When a Ni atom occupying an Al lattice site in AlAs (lowest-energy configuration for each charge state) is calculated with DD-r2SCAN (remark: not checked against measurements), the relaxation volume in charge state -1 with the Fermi level at the valence band maximum is -2.1 Å3, the V_rel (q = -1, EF = CBM) is 0.8 Å3, the change in formation energy per unit tensile biaxial strain in the (001) plane for charge state -1 with the Fermi level at the valence band maximum is 11 meV/%, the rate of change of the formation energy with uniaxial-stress tensile strain along [110], q = -1, Fermi energy at the valence band edge, lowest value over orientations is -7 meV/% and the strain coefficient of the formation energy (tension positive) for uniaxial loading along [110] with free lateral relaxation, most positive over orientations, charge -1, Fermi level at EV is 18 meV/%.

When a Ru atom occupying a Ga lattice site in cubic Al3GaP4 [P-43m, No. 215] (ordered alloy) is calculated with r²SCAN (remark: the spin is unsure), the Ru local moment for q = -2 (PAW sphere) is 1.60 Bohr magnetons.

When the La-C pair (La_{Al}–C_{Al}) in corundum (Al2O3) (charge -1, C1 symmetry, local vibrational mode: the 2nd highest of 2, an asymmetric O-C-O stretch) is calculated with r²SCAN (remark: its lab check passed, but had no case like this), the ¹²C→¹³C isotope shift of the harmonic frequency for the defect's C atom is -21.6 1/cm.

When an O atom (neighbours Ga at 1.82 Å (which has 4 O), Zn at 1.92 Å (4 O), Zn at 1.93 Å (4 O); 2.99 Å from the defect) at an O vacancy (charge 0; the missing O was bonded to 4 Zn; nearest metals Zn at 1.5 Å, Zn at 1.5 Å, Zn at 1.8 Å, Ga at 2.9 Å and Zn at 3.0 Å) in Ga-Zn-O in the amorphous phase (Ga:Zn at. ratio 1:2) (broadening width 1 eV, energies corrected to reproduce the experimental peak in ZnO) is calculated with r2SCAN with a full core hole (remark: such values missed their lab check; a learned potential made the glass), the O K-edge absorption threshold (taken at a cross-section of 0.25 Mb) is 532.17 eV, the O K-edge absorption centroid position in the 528–548 eV window is 538.61 eV and the O K-edge absorption peak energy (single peak) is 537.1 eV.